First-principles data

| Compound | Symmetry | Case | Theory | Remark | Result |
|---|---|---|---|---|---|
| bare NiSi(010), in the setting Pnma, whose b is the shortest axis | - | surface Si atom (bonded to 4 Ni and Si, and to Sn of the adsorbate; level with the adsorbate-free surface's top heavy atom) beside intact adsorbed SnCl4, coverage 0.89 per nm² | r²SCAN+rVV10 | the thin slab distorts; the surface is metastable, as it has a lower form; partly dissociated, with a bond stretched by over 18%; at best metastable, as a reacted form is lower | shortest Si-Ni bond distance 2.24 Å; distance from Si to its farthest bonded Ni neighbor 2.38 Å; bonded Si–Si distance 2.45 Å; interatomic distance of the Si-Sn bond (substrate to adsorbate) 2.74 Å |
| aqueous conversion of [Ti(C3H6NO2)(OH)3(H2O)] (distorted octahedral, singlet, ligand bound by 1 amine N and 1 carboxyl O) to [Ti(C3H6NO2)(OH)3] (trigonal bipyramidal, singlet, ligand bound by 1 amine N and 1 carboxyl O) | - | balanced by liquid water; ligand, in any protonation state: L-alaninate | r²SCAN-D4/SMD//B3LYP-D4 with no outer waters | not checked against measurements | ΔG° at 25 °C 7.3 kJ mol⁻¹ |
| acetylacetone (enol) adsorbed on β-Si3N4(0001) with 6.0 NH2 and 6.0 NH per nm² | - | molecular adsorption, coverage 0.67 nm⁻² | rev-vdW-DF2//r²SCAN+rVV10 | not checked against measurements; at best metastable, as a reacted form is lower in r2SCAN+rVV10 | energy of adsorption, negative when adsorption is favorable -0.46 eV |
| formation of neutral [NiCl(OH)(H$_{2}$O)$_{4}$] and H⁺ from the [NiCl(H$_{2}$O)$_{5}$]⁺ cation in water | - | - | r²SCAN-D4/SMD//B3LYP-D4 with 12 explicit outer waters | the same calculation in ωB97M-V/SMD missed its lab check; the method's mean absolute error on like measurements is 2.6 log units | acid dissociation exponent at 25 °C 5.3 |
| Al substituting for Si at the coincidence interface of tetragonal WSi$_{2}$(110) with Ti-terminated TiN(111) | - | area per solute 0.71 nm², supercell with 4:9 surface cells, rotation angle 0.2°, in-plane strains in TiN of 1.2% and 0.4% | DFT (r2SCAN) | this method missed its lab check; an idealized interface, with no sites tried inside the TiN; the conductor would break within itself first | change in ideal work of separation per segregant atom, Rice-Wang thermodynamic model, segregant on the WSi$_{2}$ fracture surface (negative if embrittling) -0.22 eV; solute-induced change in the work of separation per unit area, with the solute left on the WSi$_{2}$ fracture surface -0.05 J/m² |
| gas-phase dissociation CF3CHFCF3⁻ (much stretched) → CF3CHFCF2⁻ (rearranged) + F | - | parent molecule: 1,1,1,2,3,3,3-heptafluoropropane | ωB97M-V//ωB97X-D3(BJ) | not checked against measurements | fragmentation energy at 0 K 2.58 eV |
| reaction Ti(HN(CH3)2)(N(CH3)2)(NH2)* → Ti(N(CH3)2)(NH2)* + HN(CH3)2* on N/Ti-terminated TiN(100) | - | - | rev-vdW-DF2 | this method puts whole depositions too far uphill | energy change of the surface reaction, each species adsorbed on its own -0.04 eV |
| non-crystalline Al$_{2}$O$_{3}$ with 7.2 surface OH groups per square nanometer | - | reaction O-[C2H5]* + MoO2Cl2 → O-MoOCl2(O[C2H5])* at a full inhibitor layer of iodoethane (bound by EtI + H* → C2H5* + HI; 4.5 per nm²), less one molecule per cell,, 1.11 nm² supercell, gas pressure 10 Pa | transition-state theory on r²SCAN+rVV10 | not checked against measurements; one patch of a glass that a learned potential made; the slab has a lower form; with estimated vibrations | log10(A / s⁻¹) for the reaction from the adsorbed state at 400 °C 13.2; log10 of the first-order rate constant for reaction of the adsorbed species, in s⁻¹, at 400 °C -7.1 |
| clean Si(001)-(2×1) apart from the reaction site | - | reaction SiH2Cl* → SiHCl* + H* (decomposition of an adsorbed fragment; the group's H moves to a surface Si atom that is three or more bonds from its site, and its Si atom bonds to a surface Si atom that is two bonds from its site) at the two atoms of one dimer (Ge-SiH2Cl and Ge-Cl), surface supercell of 2.36 nm² | rev-vdW-DF2//r²SCAN+rVV10 | r2SCAN+rVV10 missed its lab check on barriers; a lower path may exist; other bonds change too | E$_{a}$ 1.43 eV; reverse reaction barrier 2.22 eV |
| amorphous In-Ga-Zn oxide (In:Ga:Zn = 2:1:1) | - | In atom (bonded to 6 O; 3.84 Å from the defect) at interstitial H (charge -1; as H on metal; nearest metals Ga at 1.6 Å, In at 2.1 Å, Ga at 2.9 Å, Ga at 3.3 Å and Ga at 3.7 Å) | LAK on r²SCAN geometries | such values missed their lab check, which had only other elements; a learned potential made the glass; usually not the lowest form at this charge; includes a lasting rearrangement of the glass; the sign means little, as η is near 1 | ¹¹⁵In quadrupolar coupling constant C_Q -108 MHz |
| antipolar orthorhombic Hf$_{0.5}$Zr$_{0.5}$O$_{2}$ (Pbca) with 6.25 cat.% Y, 3.12 cat.% Ge and charge-compensating oxygen vacancies (1.56% of O sites) | - | unstressed, disorder represented by a single Zr$_{15}$Hf$_{14}$Y$_{2}$GeO$_{63}$ quasirandom cell | r²SCAN+rVV10 | - | effective CN of Y 6.8; mean bond distance of Y to its bonded neighbours 2.268 Å; effective CN of Hf 6.6; mean bond distance of Hf to its bonded neighbours 2.126 Å; effective CN of Zr 6.7; mean bond distance of Zr to its bonded neighbours 2.144 Å |
| CH$_{3}$C(O)$_{2}$CHC(CH$_{3}$)O on the (211) surface of iridium | - | - | RPBE//rev-vdW-DF2 | the same calculation in rev-vdW-DF2 missed its lab check | formation energy taking CH$_{4}$(g), H$_{2}$O(g) and H$_{2}$(g) as reference states 6.76 eV |
| an isolated pair of neutral Zn and Cs atoms | - | lowest electronic state found, head-on collision, by centre-of-mass energy | scalar-relativistic CCSD(T) | not checked against measurements | minimum interatomic separation R$_{min}$ in a collision at 1 eV 2.771 Å; minimum interatomic separation R$_{min}$ in a collision at 3 eV 2.284 Å; minimum interatomic separation R$_{min}$ in a collision at 10 eV 1.807 Å; minimum interatomic separation R$_{min}$ in a collision at 30 eV 1.461 Å; minimum interatomic separation R$_{min}$ in a collision at 100 eV 1.137 Å; minimum interatomic separation R$_{min}$ in a collision at 300 eV 0.892 Å |
| amorphous InGaZnO4 | - | In atom (with a share of the trapped electrons; neighbours O at 2.13, 2.19, 2.20 and 2.51 Å; nearest metal Zn at 2.75 Å; 3.85 Å from the defect) at an O vacancy holding one H (charge -1; as H on metal; the missing O was bonded to 1 Ga and 2 Zn; nearest metals Ga at 1.7 Å, Zn at 1.9 Å, Zn at 2.1 Å, Ga at 3.2 Å and Ga at 3.6 Å) | DFT (r2SCAN) | a learned potential made the glass; it may ionize in a larger cell; metals trap two of the electrons, and in HSE06 such forms are almost never as stable as charge +1 | additional s electron count in the atom's sphere compared with its defect-free value 0.17 |
| bare W(110) | - | ethanethiol adsorbed, 1.13 nm² cell | rev-vdW-DF2//r²SCAN+rVV10 | this method missed its lab check on desorption | adsorption energy for molecular (undissociated) adsorption, negative if favorable -1.74 eV |
| fcc Rh(100) with a thin melt-quenched TiN overlayer | - | layer loading 43 atoms per square nanometre, mean of 2 model structures, 116 Å² cell in plane | DFT (r2SCAN) | a learned potential made the layer | average interfacial Rh-N bond length (added atoms to substrate) 2.09 Å; average interfacial Rh-Ti bond length (added atoms to substrate) 2.77 Å |
| pair of neutral Mn and Tc atoms in vacuum | - | spin-polarized (unrestricted), lowest state found | scalar-relativistic r²SCAN | - | ⟨S^2⟩ at 1.2 Å separation 2.01; ⟨S^2⟩ at 1.3 Å separation 2.01; ⟨S^2⟩ at 1.4 Å separation 2.04; ⟨S^2⟩ at 1.5 Å separation 2.04; ⟨S^2⟩ at 1.6 Å separation 2.05; ⟨S^2⟩ at 1.8 Å separation 3.34 |
| Si | Fd$\bar{3}$m | brittle cleavage on a (111) plane containing an interstitial copper layer, 1.95 Cu atoms/nm² (1 per 4 primitive surface cells), charge-neutral supercell, cleaved between atomic layers 2.36 Å apart | r²SCAN+rVV10 on r²SCAN geometries | not checked against measurements | rigid ΔW$_{sep}$ per Cu atom (doped minus pure crystal) -0.80 eV; ideal cleavage strength (rigid separation, estimated at the opening where the r2SCAN stress peaks) 20.8 GPa; peak traction change Δσ$_{max}$/σ$_{max}$,0 relative to the pure crystal (estimated at the r²SCAN peak opening) -8.8 % |
| vacancy of W beside O on Se's site in free-standing monolayer 2H-WSe2 | - | - | hybrid DFT (HSE06) | such sites, shapes and spins missed their lab check | net spin magnetic moment (q = +1) 1 Bohr magnetons; nearest-neighbour O–W distance in charge state +1 1.94 Å; net Bader charge of O in the +1 charge state -1.08 e; nearest-neighbour O–W distance in charge state 0 1.94 Å; net Bader charge of O in the 0 charge state -1.07 e; net spin magnetic moment (q = -1) 1 Bohr magnetons |
| wurtzite-type Al$_{0.75}$Sc$_{0.25}$N with lanthanum substituted on 16.7% of the cation sites | - | biaxially strained (+2%) (0001) film, single Al$_{28}$Sc$_{12}$La$_{8}$N$_{48}$ SQS, coherent polarization reversal through the layered hexagonal phase | DFT (r2SCAN) | the same calculation in r2SCAN+rVV10 missed its lab check; real films switch at far lower fields | ideal coercive field from the steepest point of the switching energy profile, forward 21.4 MV/cm; theoretical intrinsic coercivity from the steepest slope of the polarization-reversal path, backward 22.8 MV/cm |
| perovskite SrHfO3 with 1 Ta for Hf and 1 N for O in 8 formula units | - | lowest arrangement found, stress-free, space group P1, pseudocubic axes a ≤ b ≤ c | PBEsol on r²SCAN+rVV10 geometries | not checked against measurements | mean Born dynamical charge of nitrogen in the a direction -2.00 e; average Z*$_{bb}$(N) -2.01 e; mean cc component of the Born effective charge tensor of N -5.74 e |
| aqueous-phase [Fe(CH$_{2}$N$_{5}$)(H$_{2}$O)$_{5}$]+ | - | octahedral, quintet, ligand bound by 1 ring N; ligand, in any protonation state: 5-aminotetrazolate | B3LYP-D4/C-PCM with 12 explicit outer waters | - | mean Fe–N_ring bond distance 2.184 Å; mean Fe–O(aqua) distance 2.172 Å; number of hydrogen bonds accepted from the solute by outer-shell water molecules 10; number of HOH···solute hydrogen bonds from the outer waters 5 |
| amorphous 5:1:3 indium-gallium-zinc oxide | - | Zn atom (bonded to 4 O; 2.31 Å from the defect) at an O vacancy holding two H (charge +2; as one H on metal and a hydroxyl; the missing O was bonded to 2 In and 1 Zn; nearest metals In at 2.0 Å, In at 2.1 Å, Zn at 2.3 Å, In at 3.2 Å and Zn at 3.3 Å) | LAK on r²SCAN geometries | such values missed their lab check; a learned potential made the glass | nuclear quadrupole coupling constant C_Q of ⁶⁷Zn 20.9 MHz |
| Lu2AlSi2 | Immm | r2SCAN structure, axes a < b < c | DFT (r2SCAN) | - | a-axis ρ₀λ figure of merit in the constant-mean-free-path approximation 17.3 ×10⁻¹⁶ Ω m²; product of bulk resistivity and electron mean free path for current along b, with constant mean free path 9.51 ×10⁻¹⁶ Ω m²; product of bulk resistivity and electron mean free path for current along c, with constant mean free path 25.7 ×10⁻¹⁶ Ω m²; resistivity times electron mean free path (same λ for all states, from the directional mean of the conductivity) 14.9 ×10⁻¹⁶ Ω m² |